DFT results

DFT (r2SCAN) run on Nb3W4Cr (P4/mmm) finished: width of the energy range where the principal components of Re ε differ in sign = 0.00 eV, absorptive part ε2 of the interband dielectric function averaged from 800 to 2500 nm = 36
DFT (r2SCAN) run on BaLaTcN4 (P21/m) finished: me* = 1.40 mₑ
DFT (r2SCAN) run on Li4Y3ThS8 (R-3m) finished: average QTAIM atomic volume of Li = 3.9 Å^3, average QTAIM atomic volume of Y = 14.5 Å^3, average QTAIM atomic volume of Th = 20.7 Å^3, average QTAIM atomic volume of S = 31.3 Å^3
DFT (r2SCAN) run on MgNi14Cu (Amm2) finished: occupation n_3d per Ni atom = 8.8, EF-referenced center of mass of the occupied Ni 3d partial DOS = -2.22 eV, occupation n_3d per Cu atom = 9.8, EF-referenced center of mass of the occupied Cu 3d partial DOS = -3.19 eV
r²SCAN+U+rVV10 run on Cu2SbBr6 (C2/m) finished: bulk resistivity times mean free path along the axis where the product is largest = 460 ×10⁻¹⁶ Ω m², spin polarization of the current = -96 %
DFT (r2SCAN) run on Cs3BP2 (C2/c) finished: r2SCAN band gap without spin-orbit coupling = 2.12 eV
r²SCAN+U+rVV10 run on alpha-CrF4 (P42/mnm) finished: linear pressure coefficient of Eg = -9.1 meV/GPa, computed bandgap volume deformation potential αV = 0.20 eV, computed volume deformation potential of the minimum direct band gap = 0.22 eV, volume scaling exponent of the magnetic moment = 0.03, B = 22.4 GPa
hybrid DFT (HSE06) run on BaTaTeO6 (P-31c) finished: computed band gap with SOC = 0.00 eV
r²SCAN+U run on RaSr3Mn4O12 (P-6m2) finished: energy separation to the next valence band of the same spin = 0.09 eV
r²SCAN+rVV10 run on CsK2Pt3P2 (R-3m) finished: DOS at the Fermi level (SOC included) = 0.60 per eV per atom
DFT (r2SCAN) run on Zr4SiC2Sb (P-6m2) finished: interband part of Im ε(ω) at a photon energy of 0.5 eV = 59, interband part of Im ε(ω) at a photon energy of 0.75 eV = 34, interband part of Im ε(ω) at a photon energy of 1 eV = 26, interband part of Im ε(ω) at a photon energy of 1.25 eV = 23, interband part of Im ε(ω) at a photon energy of 1.5 eV = 22, interband part of Im ε(ω) at a photon energy of 2 eV = 16
DFT (r2SCAN) run on Tl2SnF6 (P-3m1) finished: basal-plane hole effective mass = 2.2 mₑ, c-axis hole effective mass = 18 mₑ
hybrid DFT (HSE06) run on BiIrO4 (P21/c) finished: computed band gap = 0.26 eV
DFT (r2SCAN) run on TiCuAuZn (F-43m) finished: average volume per atom = 14.7 Å³/atom
DFT (r2SCAN) run on CaPt3Al2 (P6/mmm) finished: DOS at the Fermi level (SOC included) = 0.20 per eV per atom, cohesive energy per atom with spin-orbit coupling (SOC) = 5.21 eV/atom
DFT (r2SCAN) run on Ba2InRhO6 (Fm-3m) finished: wavelength of the reflectance dip = 490 nm, reflectivity at the bottom of the spectral dip = 13 %
DFT (r2SCAN) run on Fe2CrAl (Fm-3m) finished: N(EF) = 0.60 per eV per atom
r²SCAN+U run on Tl2NpO2Cl4 (C2/m) finished: average QTAIM atomic volume of Tl = 31.2 Å^3, average QTAIM atomic volume of Np = 15.9 Å^3, average QTAIM atomic volume of O = 17.5 Å^3, average QTAIM atomic volume of Cl = 29.6 Å^3
DFT (r2SCAN) run on La2FeSi2 (C2/m) (remark: metallic, and in good metals electrons carry most of the heat) finished: ratio of bulk modulus to shear modulus = 1.65, compressional wave velocity = 4.49 km s⁻¹, shear wave velocity = 2.60 km s⁻¹, average elastic wave velocity vm = 2.88 km s⁻¹, ΘD = 302 K, κ_min = 0.67 W/m-K
DFT (r2SCAN) run on TiPt12Zn3 (P4/mmm) finished: DOS at the Fermi level (SOC included) = 0.81 per eV per atom, cohesive energy per atom with spin-orbit coupling (SOC) = 4.93 eV/atom
r²SCAN+U run on PbInPuCl6 (P-31c) finished: average volume per atom = 34.4 Å³/atom
DFT (r2SCAN) run on RhPd6Cu (P4/mmm) finished: occupation n_4d per Rh atom = 8.2, EF-referenced center of mass of the occupied Rh 4d partial DOS = -2.48 eV, occupation n_4d per Pd atom = 9.3, EF-referenced center of mass of the occupied Pd 4d partial DOS = -2.75 eV, occupation n_3d per Cu atom = 9.8, EF-referenced center of mass of the occupied Cu 3d partial DOS = -1.94 eV
r²SCAN+rVV10 run on RbAuZrS3 (P2_1/m) finished: dNN(Au–S) = 2.43 angstrom, dNN(Zr–S) = 2.54 angstrom, dNN(Rb–S) = 3.24 angstrom
DFT (r2SCAN) run on LaMgGe (Pnma) finished: computed band gap = 0.00 eV